Crystal & Symmetry & Case & Method & Remark & Minimum Co–F interatomic distance in charge state -1 [Å] & Δr(Co) from the lattice site, q = -1 [Å] & Minimum Co–F interatomic distance in charge state -3 [Å] & Δr(Co) from the lattice site, q = -3 [Å] & Minimum Co–F interatomic distance in charge state -4 [Å] & Δr(Co) from the lattice site, q = -4 [Å] \\
\hline
CaF2 (calcium fluoride) & Fm-3m & cobalt dopant on a calcium site (Co_Ca) & DD-RSH-CAM & this charge state isn't settled & 2.37 & 0.06 & 2.57 & 0.92 & 2.37 & 1.07 \\